| crystal | symmetry | functional | Fröhlich polaron coupling constant for the carrier type with stronger coupling, using phonons from r2SCAN |
|---|---|---|---|
| ZnInAsSe | R3m, no. 160 | r²SCAN's bands and phonons, by Fröhlich's formula | 0.4 |